DFT results

Crystal & Case & Method & Remark & Result \\
\hline
single Ti atom on freestanding 1H-phase MoS2 monolayer with two S vacancies on opposite faces at nearest sites & - & RPBE on r2SCAN+rVV10 geometries & not checked against measurements & barrier to pass through the sheet from where it lands 3.79 eV \\
OH-terminated amorphous Ta2O5 (4.7 OH nm⁻²) & reaction Ru(PhEt)(Et-chd) → Ru(PhEt)* + Et-chd (Ru(PhEt)(Et-chd) = (1-ethyl-1,4-cyclohexadiene)(ethylbenzene)ruthenium), A = 1.27 nm², P = 10 Pa & transition-state theory on optB88-vdW//r2SCAN+rVV10 & r2SCAN+rVV10 missed its lab check on sticking probabilities; a lower path may exist; a structure isn't fully relaxed; one patch of a glass that a learned potential made; the saddle may be that of another motion; the slab has a lower form; with estimated vibrations & log10 of the rate constant of the reaction from the adsorbed state in s⁻¹ (250 °C) -13.7 \\